{"compound": "Tl2NbCl6", "space_group": "I4/mmm, No. 139", "method": "r2SCAN+rVV10", "electron mass m* in the basal (ab) plane [m0]": 2.3, "electron mass parallel to the c-axis [m0]": 1.8}